Task: estimate the r²SCAN result for Bi1 Li1 Te2 (R-3m).
Answer: hole mass in the heaviest direction 0.72 mₑ, holes' distance to the next band at their edge 0.55 eV, electrons' least distance to the next band, among the states near their edge 0.29 eV, holes' least distance to the next band, among the states near their edge 0.40 eV and complexity factor of the electrons in r2SCAN 3.9